LDA on r2SCAN+rVV10 geometries run on shorted PbZr0.5Ti0.5O3-based FeCAP (P4mm phase, (001) orientation) with V(001) electrodes, 17 cation planes thick, ending in PbO, ordered alloy, bcc V strained to fit the film, single domain (remark: not checked against measurements; the electrode is strained by up to 5.3%; an interface reacted) finished: internal electric field along the film normal (positive along the polarization) = -0.9 MV/cm
LAK on r2SCAN geometries run on amorphous InGaZnO_x (In/Ga/Zn molar ratio 1/4/1), O atom (bonded to 3 Ga; 2.79 Å from the defect) at an O vacancy (charge +2; the missing O was bonded to 2 Ga and 1 Zn; nearest metals Ga at 2.1 Å, Ga at 2.4 Å, Ga at 2.8 Å, Ga at 3.0 Å and Zn at 3.2 Å) (remark: such values missed their lab check; a learned potential made the glass) finished: oxygen-17 quadrupolar coupling C_Q = 5.17 MHz
r2SCAN + one-dimensional multiphonon theory with HSE06 coupling run on 3C-SiC, Rh atom occupying a Si lattice site, net spin 0 μB at charge +1 and 1 μB at charge 0 (remark: from an extrapolated curve; such values missed their lab check badly, and real capture can be far faster) finished: direct MPE electron capture cross section at room temperature (initial charge +1) = 1.2e-13 cm²
HSE06-D3(BJ) on r2SCAN+rVV10 geometries run on AbbA BccB-to-AbbA CaaC sliding path of the Se-Ga-Ga-S-S-Ga-Ga-Se (bottom to top) Ga2SSe bilayer of GaSe-type layers, sites lettered from the bottom, anions in capitals (remark: not checked against measurements) finished: electrostatic potential step change (top − bottom, in vacuum) = -0.8 mV, 2D ferroelectric polarization (half the magnitude of the out-of-plane dipole change per area on switching) = 0.004 pC/m
rev-vdW-DF2//r2SCAN+rVV10 run on α-cristobalite SiO2(101) with 4.9 single silanols per nm², reaction O-AlMeCl* + H2 → O-AlHCl* + CH4 (co-reactant's ligand exchange; following O-H* + AlMe2Cl → O-AlMeCl* + CH4; the grafted Al is bonded to one O and one OH of the surface), 1.63 nm² cell (remark: not checked against measurements) finished: reactant adsorption energy (negative if bound) = -0.07 eV, E_rxn (non-interacting reactants to non-interacting products) = -0.14 eV, net energy change for adsorption plus surface reaction, starting from separated reactants and excluding product desorption = -0.29 eV, ΔE for desorption of the volatile product = 0.15 eV
r²SCAN run on amorphous InGaZnO_x (In/Ga/Zn molar ratio 10/1/1), O atom (bonded to 3 In and 1 Ga; 2.72 Å from the defect) at an O vacancy holding two H (charge 0; as two H on metals; the missing O was bonded to 2 Ga and 1 Zn; nearest metals Ga at 1.6 Å, Ga at 2.1 Å, Zn at 2.1 Å, Ga at 3.2 Å and In at 3.5 Å) (remark: such values missed their lab check; a learned potential made the glass; includes a lasting rearrangement of the glass) finished: oxygen-17 quadrupolar coupling C_Q = -1.75 MHz, asymmetry ηQ of the quadrupole coupling tensor = 0.76
r2SCAN+rVV10 run on an uncharged 180° domain wall in an SnS-type monolayer of PbSnSe2 (Sn and Se above, Pb and Se below), started on a row with a lower metal, two walls per 10 cells (remark: not checked against measurements; the wall may be at a saddle, and functionals differ widely) finished: domain wall formation energy (< 0 when stripe domains are lower in energy) = 15.22 meV/Å, wDW from the steepest inter-row gradient = 9.6 angstrom, maximum polar displacement between domain walls normalized to the single-domain value = 0.96
r2SCAN+rVV10//rev-vdW-DF2 run on the reaction BH2F* → BHF* + H* on Rh(100) (remark: not checked against measurements) finished: ΔE_rxn (species adsorbed separately) = -1.68 eV